compound, case, functional, remark, result
a free-standing (-111) film of 6 cation layers cut from monoclinic (P21/c) ZrO2, with 2 H2O taken up on each face per 44 Å² cell, one-shot HSE06 on r2SCAN+rVV10 orbitals and geometries, not checked against measurements, energy relative to the bulk monoclinic (P21/c) phase and free H2O at 0 K 50.3 meV per cation
"free-standing HfO2 slab (parent phase: tetragonal P42/nmc, orientation: (100), cation layers: 8)", "indexed on a 3.6 × 3.6 × 5.2 Å cell, with 5 H2O taken up on each face per 37 Å² cell", r2SCAN+rVV10, not checked against measurements; it may have no barrier to the lower form; only metastable, energy relative to the bulk monoclinic (P21/c) phase and free H2O at 0 K -110.2 meV per cation; energy above the lowest structure found for this film 25 meV per cation
a free-standing (111) film of 5 cation layers cut from monoclinic (P21/c) Hf0.5Zr0.5O2, "Hf and Zr in alternate planes, with 3 H2O taken up on each face per 49 Å² cell", r2SCAN on r2SCAN+rVV10 geometries, not checked against measurements, energy relative to the bulk monoclinic (P21/c) phase and free H2O at 0 K 10.7 meV per cation